First-principles data

AcOI (space group P4/nmm) by r²SCAN+D4 → magnetic moment 0.0 μB per atom